Calculated properties

r2SCAN+rVV10 predicts that the reaction Si-F + NH3 → Si-NH2 + HF of one molecule with one Si-F bond in amorphous Si36F8O68 representing fluorosilicate glass (SiOF) with 7 at.% F (at one 1.58 Å bond picked for a low product, with the attacked Si bonded to 1 F and 3 O, and the leaving F to 1 Si, at the transition state) (remark: the glass is a bond-switching model) has an imaginary wavenumber with the rest of the glass held still of 222 cm-1, a distance from the attacked Si to the leaving F of 2.40 Å, a distance from the attacked Si to the molecule's N of 1.80 Å, a distance from the molecule's N to the transferred H of 1.09 Å and a distance from the leaving F to the transferred H of 1.45 Å.
PW6B95-D3(BJ)//ωB97X-D3(BJ) gives the gas-phase oxygen transfer Ru(chd)(CO)2 + N2O → RuO(chd)(CO)2 + N2 (chd: 1,3-cyclohexadiene) (remark: the same calculation in ωB97M-V missed its lab check on transition metals' reaction enthalpies; a species has a lower, rearranged form) a reaction enthalpy at 298 K of -99.2 kJ/mol.